{"compound": "clean monoclinic ZrO₂(001)", "system": "ordered monolayer of the phosphonic acid C18H39O3P (R-PO(OH)2 → RPO3H* + H*, R = octadecyl, H* on a surface anion), surface density 3.73 molecules per nm², 1 in each cell", "method": "rev-vdW-DF2", "remark": "this kind of calculation missed its lab check; such tilts were far too large; includes a rearrangement of the surface", "tilt of the tails from the surface normal [degrees]": 49}
{"compound": "bare Al(111) surface", "system": "ordered monolayer of the thiol C10H5F17S (R-SH → RS* + ½ H2, R = 1H,1H,2H,2H-perfluorodecyl), surface density 3.63 molecules per nm², 1 in each cell", "method": "rev-vdW-DF2", "remark": "this kind of calculation missed its lab check; such tilts were far too large", "tilt of the tails from the surface normal [degrees]": 30}